Computed values

Q: What does transition-state theory on ωB97M-V//r²SCAN+rVV10 give for the reaction SiMe3(NMe2) → SiMe3* + NMe2* (opening one of the surface's Si-O bonds; SiMe3(NMe2) = (dimethylamino)trimethylsilane) on amorphous SiO₂ with a surface F density of 4.1 nm⁻² (in-plane cell area 1.45 nm², pressure of the gas 10 Pa) (remark: r2SCAN+rVV10 missed its lab check on sticking probabilities; an unconfirmed saddle; one patch of a glass that a learned potential made; the slab has a lower form; with estimated vibrations)?
A: The lg(r_net / s⁻¹) per site, competing pathways excluded, T = 150 °C is -8.2, the lg(r_net / s⁻¹) per site, competing pathways excluded, T = 250 °C is -7.3, the lg(r_net / s⁻¹) per site, competing pathways excluded, T = 350 °C is -6.7 and the lg(r_net / s⁻¹) per site, competing pathways excluded, T = 450 °C is -6.7.